## gas-phase ion-pair formation e⁻ + Ga(CH2SiMe3)Cl2 → Ga(CH2SiMe3)Cl⁺ + Cl⁻ + e⁻
r²SCAN-D4//ωB97X-D3(BJ) results
remark: not checked against measurements
thermochemical onset at 0 K: 7.41 eV

## single Pb atom on unsupported 1H-phase WS2 monolayer with one W atom removed
rev-vdW-DF2 on r²SCAN+rVV10 geometries results
remark: not checked against measurements; leaving the opening costs more
permeation barrier across the sheet, referenced to the landing site: 1.57 eV

## third intermediate in the aqueous cleavage of the Si-N bond of Si(NHSiH3)(OSiH3)(OH)-NHSiH3 (a cluster model of silicon oxynitride) by HF2⁻, 3 further explicit waters, etchant at 1 mol/L, associative path; at this point: adduct
ωB97M-V/SMD//B3LYP-D4 results
Wiberg bond index of the Si–N bond to the leaving group: 0.41
IAO charge on the central Si atom: 1.83 e
leaving N atom charge (IAO): -0.95 e
WBI of the newly formed Si–F bond: 0.47

## GaPd2Sc (No. 225), r2SCAN-relaxed structure
r²SCAN + Boltzmann transport with a constant relaxation time results
remark: this method missed its lab check on Hall coefficients for a constant mean free path; the lattice has imaginary phonons at 295 K in one or more functionals
low-field ordinary Hall constant at 295 K (positive if hole-like): 0.445 ×10⁻¹⁰ m³/C

## AlN (wurtzite), (0001) film with ε_xx = ε_yy = -1% in the film plane, single domain
r²SCAN+rVV10 results
remark: not checked against measurements
e33 piezoelectric coefficient: 1.34 C/m2
e31 piezoelectric coefficient: -0.66 C/m2
e15 piezoelectric coefficient: -0.39 C/m2
e31,f: -1.01 C/m2

## HfO4Zr (No. 4), P atom occupying a Hf lattice site, chemically ordered alloy
DD-RSH-CAM results
remark: this method missed its lab check
highest stable charge q: 1 e
lowest value of q among the stable charge states: -1 e

## bare Al(111), surface Al atom (bonded to 6 Al, and to Cl of the adsorbate; 0.4 Å above the adsorbate-free surface's top heavy atom) beside reacted HCl (split into Cl (on Al) and H (on Al)), coverage 0.91 per nm²
r²SCAN on r²SCAN+rVV10 geometries results
remark: other products may be lower
initial-state Bader charge of Al (no core hole): 0.83 e
net Bader charge of the core-ionized aluminum atom, core-hole charge included: -0.38 e

## β-CSi, Fe atom occupying a C lattice site, q = +2, spin moment 2 μB, Fe relaxed off-site into an interstitial-vacancy-like configuration, defect density 1e20 cm⁻³, without phonon-carrier scattering
r²SCAN + T-matrix and Boltzmann transport results
remark: this method missed its lab check on dopants that give free carriers; the defect's scattering is probably a little low; leaves out scattering by the defect's spin or reorientation
avg. phonon-defect relaxation rate 1/τ_def (f = 2 THz): 0.53 ns⁻¹
avg. phonon-defect relaxation rate 1/τ_def (f = 3 THz): 5.3 ns⁻¹
avg. phonon-defect relaxation rate 1/τ_def (f = 4 THz): 200 ns⁻¹
avg. phonon-defect relaxation rate 1/τ_def (f = 6 THz): 150 ns⁻¹
avg. phonon-defect relaxation rate 1/τ_def (f = 8 THz): 170 ns⁻¹
avg. phonon-defect relaxation rate 1/τ_def (f = 12 THz): 130 ns⁻¹

## polar orthorhombic HfO2 (No. 29), Mo_i diffusion, path: the lowest for long-range travel along one line, charge +2
DFT-PBEsol results
remark: a change of spin could lower the barrier; a rival form or path lies close; not checked against measurements
activation volume for migration (positive when the barrier increases with pressure): -0.5 Å^3
biaxial strain sensitivity of the activation energy for migration, (001) plane, tension positive: 67 meV/%
slope of the hopping barrier versus tensile strain for uniaxial loading along [100]: -11 meV/%

## transition state for Al(CH3)3 + Si(OH)2(OSiH3)2 → Al(OSi(OH)(OSiH3)2)(CH3)2 + CH4 in the gas phase, singlet path; second reactant: a molecular model of a geminal silanol; surface modeled: silica
ωB97X-D3(BJ) results
d(H–C) of the forming bond: 1.55 Å
MBO(H···C) for the bond being formed: 0.35

## Si(100)-(2×1), with one H on each dimer atom, band of the Si-Cl stretch of Cl bonded to Si (mixed with the Si-Si stretch of Si bonded to three Cl and Si; one mode per cell) at the reacting site after the step Si-H* + SiCl4 → Si-SiCl3* + HCl, 1.2 nm² cell
DFT-PBEsol results
remark: the product may have lower forms
harmonic frequency: 539 cm^-1

## loss of one H atom from adsorbed CHC to the Ru(0001) surface, leaving C2* and H*, at a CO precoverage of 7.9 per nm², surface cell area 1.02 nm²
r²SCAN+rVV10//rev-vdW-DF2 results
remark: the same calculation in rev-vdW-DF2 missed its lab check on clean surfaces' barriers
activation energy from the adsorbed reactant: 1.70 eV
E_TS − E(separately adsorbed products): 1.02 eV
change in transition-state energy from the clean surface, with both energies relative to the gas: 0.88 eV

## B-O5Ta2, Si atom occupying an O lattice site, 4e position, CN = 2 (Ta), average neighbour distance 1.91 Å
DFT-HSE06 results
remark: not converged with the cell's size; the host's gap is unsure
(+2/+1) defect level above the top of the valence band: 4.27 eV
(+2/+1) defect level below the bottom of the conduction band: 0.49 eV

## product surface of O-H* + WF6 → O-WF5* + HF on methylated amorphous SiO2 (a model for SiOCH with 2.8 Si-CH3 and 1.4 OH per square nanometer), reaction WF5* + H2 → WHF4* + HF, 1.45 nm² supercell
r²SCAN+rVV10 results
remark: one patch of a glass that a learned potential made; the slab may have a lower form
bond distance of the new W-H bond in the final state: 1.71 Å

## dissociative electron attachment to gas-phase SbFCl2 yielding SbCl2⁻ + F
B2GP-PLYP-D3(BJ)//ωB97X-D3(BJ) results
remark: not checked against measurements; a ground state's spin is unsure
thermochemical onset at 0 K: 2.77 eV

## neutral He atom interacting with a neutral Ca atom in vacuum, lowest state identified, spin-unrestricted SCF
scalar-relativistic r²SCAN results
2M_S at R = 0.05 Å: 4
2M_S at R = 0.07 Å: 4
2M_S at R = 0.1 Å: 4
2M_S at R = 0.125 Å: 4
2M_S at R = 0.15 Å: 2
2M_S at R = 0.2 Å: 2